r²SCAN gives C15 NbCr2 (-2.4% uniaxial strain along [110]) a density of states within about 0.2 eV of the Fermi level of 0.978 states/eV per atom, an energy relative to the unstrained cell of 4.638 meV/atom and a uniaxial stress, positive in tension of -4.612 GPa.